We ran PBEsol on ZrTiGe₂O₈ (I4̄) ((001) biaxial strain, ε = -1.2%) and found that its calculated smallest direct gap is 2.828 eV.
When Rb2GeClBr3 (Immm) (on the lattice of Cs2GeClBr3) is calculated with WC, the calculated smallest direct gap is 1.259 eV.
When InGaAl8As4P6 (Pm) (+1.5% biaxial strain in the (001) plane, other dimensions held) is calculated with HSE06, the calculated smallest direct gap is 2.170 eV, the strain-induced change in total energy is 5.795 meV atom⁻¹ and the half-trace of the in-plane stress tensor (compression negative) is 2.966 GPa.
We ran HSE06 on Li₃Hg₂In₃Se₈ (P4̄) and found that its calculated smallest direct gap is 1.798 eV.
When LaAlSiO₅ (C2/c) is calculated with DD-r²SCANH, the calculated smallest direct gap is 8.329 eV and the median energy of optical excitations is 15.04 eV.
When Li3BiO4 (I-43m) is calculated with r²SCAN, the calculated smallest direct gap is 1.717 eV.
When AlPb₂NbO₆ (Amm2) is calculated with r²SCAN, the calculated smallest direct gap is 1.829 eV.
We ran GW (G0W0@PBEsol) on TiSiC₂ (P6₃mc) and found that its calculated smallest direct gap is 1.750 eV.
When Cd₆S₂Se₃Te (Cm) ((001) biaxial strain, ε = -0.8%) is calculated with PBE0-1/3, the calculated smallest direct gap is 2.431 eV.
When RbAg₂AuSe₂ (C2/m) is calculated with PBEsol+U, the calculated smallest direct gap is 1.930 eV.
When ordered In₀.₅Ga₀.₅S (P3m1) (keeping the InGaSe₂ lattice) is calculated with TASK, the calculated smallest direct gap is 1.727 eV.
We ran r²SCAN0 on C₁₀H₁₄O₄Pt (P1̄) ((001) biaxial strain, ε = -1%) and found that its calculated smallest direct gap is 4.543 eV.